BN, (110) thin film, with a thickness of about 8 Å | HSE06@PBE | EA: 3.6 eV
tetragonal Tl2CdGeTe4(100) surface in I-42m, no. 121, slab thickness = 12.5 Å | DFT (PBE) | EA: 4.4 eV
beta-Sn3N4(0001) surface in P63/m, no. 176, slab thickness = 5.2 Å | DFT (r2SCAN) | EA: 5.6 eV
CdTe(110) surface, slab thickness = 9.4 Å | r2SCAN+D4 | EA: 3.7 eV; vs experiment: CdTe (zinc blende, F-43m): electron affinity = 4.28 eV (300 K)
orthorhombic ordered In0.5Ga0.5As(100) surface in Pmn21, no. 31, slab thickness = 4.2 Å | DFT (PBE) | EA: 3.4 eV
monoclinic InGaO3 in C2/m, (100) surface, 12.7 Å film | r2SCANh | EA: 4.2 eV
scheelite-type NaO4I(001) surface in I41/a, no. 88, slab thickness = 8.5 Å | DFT (LDA) | EA: 6.4 eV
α-Mg3Bi2 in P-3m1, (11-20) surface, 9.4 Å film | SCAN | EA: 4.1 eV
rock salt CsCl(001) surface in Fm-3m, no. 225, slab thickness = 10.3 Å | vdW-DF-C09 | EA: 0.4 eV
rhombohedral MoS2, 2D form, 4L | PBE+D3(BJ) (remark: doubtful) | EA: 4.2 eV; vs experiment: MoS2 (P63/mmc): electron affinity = 4 eV
monoclinic AsP in C2, no. 5, 2D form, 2L | r2SCAN+D3(BJ) | EA: 4.1 eV
BiSb3Se2Te4, neutral tellurium vacancy defect (VTe) (site 1 of 4) in a sheet, 20-site supercell | HSE06@PBE | EA: 4.1 eV
GaAlNAs in P3m1, (11-20) surface, 7.0 Å film | DFT (LDA) | EA: 4.1 eV
YSc2In2N5 in C2/m, (100) surface, 14.0 Å film | HSEsol | EA: 5.1 eV
SrCaTi2O6 in I-42m, (100) surface, 8.1 Å film | DFT (PBE) | EA: 3.8 eV
trigonal ordered CdS0.5Se0.5(11-20) surface in P3m1, no. 156, slab thickness = 6.3 Å | DFT (PBEsol) | EA: 4.1 eV
hexagonal ordered Ge0.75Si0.25(10-10) surface in P63mc, no. 186, H-capped slab of thickness 7.0 Å | DFT (LDA) | EA: 3.8 eV
CdZnSe2 in R3m, (11-20) surface, 6.2 Å film | DFT (PBE) | EA: 3.9 eV
hexagonal RbLiO(11-20) surface in P63/mmc, no. 194, slab thickness = 5.1 Å | PBE+D3(BJ) | EA: 1.5 eV
hexagonal GaP(10-10) surface, slab thickness = 6.7 Å | PBE0@PBE | EA: 3.2 eV; vs experiment: GaP (cubic, F-43m): electron affinity = 4 eV
tetragonal Cd2MgSe3(100) surface in I-4m2, no. 119, slab thickness = 6.4 Å | DFT (PBEsol) | EA: 4.0 eV
3R-MoSSe, 2D form, 4L | SCAN (remark: doubtful) | EA: 3.7 eV
monoclinic WMoS3Se in Pm, no. 6, 2D form, 2L | DFT (LDA) (remark: doubtful) | EA: 4.6 eV
corundum-type In2O3(0001) surface, slab thickness = 9.7 Å | r2SCAN+D4 | EA: 4.8 eV; vs experiment: In2O3 (Ia-3): electron affinity = 4.5 eV